DFT results

When Cu2Co(AsO4)2 (space group P-1) is calculated with r2SCAN+U, the mean spins with what they induce (Cu) is 1 μB and the mean spins with what they induce (Co) is 3 μB.

We ran r2SCAN+rVV10 on C8H16HgMnN12S8 (space group No. 82) and found that its mean spins with what they induce (Mn) is 5 μB.

When FeF2 (space group No. 61) is calculated with r2SCAN+U, the mean spins with what they induce (Fe) is 4 μB.

We ran r2SCAN meta-GGA on VSiTe (space group P4/nmm) (remark: With all its spins parallel, the crystal lies 6.5 meV per spin above this order in r2SCAN+rVV10, which is far less than in the model. So its spins don't follow the model, and none of these values can be relied on) and found that its mean spins with what they induce (V) is 0.84 μB.

We ran r2SCAN+U+rVV10 on MnSb2F8 (space group C2/m) and found that its mean spins with what they induce (Mn) is 5 μB.

We ran r2SCAN+rVV10 on C6H6MnN4S2 (space group No. 14) and found that its mean spins with what they induce (Mn) is 5 μB.

We ran r2SCAN+U on FeV(PO4)2(OH)2 (space group No. 2) and found that its mean spins with what they induce (Fe) is 5 μB.

We ran r2SCAN meta-GGA on CrIr2Zn2 (space group No. 139) and found that its mean spins with what they induce (Cr) is 2.27 μB.

We ran r2SCAN meta-GGA on Rh2SbO6 (space group No. 136) and found that its mean spins with what they induce (Rh) is 0.49 μB.

We ran r2SCAN+U+rVV10 on CsTlMn2Br6 (space group No. 15) and found that its mean spins with what they induce (Mn) is 5 μB.

We ran r2SCAN+rVV10 on KCrSnSe4 (space group Pm) and found that its mean spins with what they induce (Cr) is 3 μB.

We ran r2SCAN meta-GGA on NaFeS2 (space group No. 12) and found that its mean spins with what they induce (Fe) is 4.03 μB.

We ran r2SCAN+U on CoFeSbO6 (space group No. 163) and found that its mean spins with what they induce (Co) is 1 μB and its mean spins with what they induce (Fe) is 5 μB.

We ran r2SCAN meta-GGA on Y2GeRuO8 (space group No. 5) and found that its mean spins with what they induce (Ru) is 2 μB.

When GdOCl (space group No. 129) is calculated with r2SCAN meta-GGA, the mean spins with what they induce (Gd) is 7 μB.

When KRu(PO4)2 (space group No. 2) is calculated with r2SCAN meta-GGA, the mean spins with what they induce (Ru) is 3 μB.

We ran r2SCAN+U on Na2CeVO4 (space group No. 10) and found that its mean spins with what they induce (V) is 3 μB.

When Ag2CuMnO4 (space group No. 10) is calculated with r2SCAN+U, the mean spins with what they induce (Cu) is 1 μB and the mean spins with what they induce (Mn) is 3 μB.

We ran r2SCAN meta-GGA on Rb4K2Fe2O5 (space group C2/m) and found that its mean spins with what they induce (Fe) is 3.91 μB.

When SrEu2SbI3 (space group No. 123) is calculated with r2SCAN+U, the mean spins with what they induce (Eu) is 6.96 μB.

When Na2Mn2CrO6 (space group No. 5) is calculated with r2SCAN+U, the mean spins with what they induce (Cr) is 3 μB.

We ran r2SCAN+U on EuAgP (space group No. 194) and found that its mean spins with what they induce (Eu) is 6.99 μB.

We ran r2SCAN meta-GGA on VRu3Si2 (space group P4/mmm) and found that its mean spins with what they induce (V) is 1.14 μB.

When NiRe2O8 (space group No. 12) is calculated with r2SCAN meta-GGA, the mean spins with what they induce (Ni) is 1.99 μB.